| Crystal | Symmetry | Functional | Formation enthalpy [eV/atom] |
|---|---|---|---|
| DyCuGe | P63mc | revTPSS | -0.75 |